Calculated properties

1. beta-BaB<sub>4</sub>O<sub>7</sub>: DFT (r2SCAN) net magnetic moment 0.00 μB per atom
2. InSnI<sub>2</sub>Cl (space group Cm): HSEsol net magnetic moment 0.00 μB per atom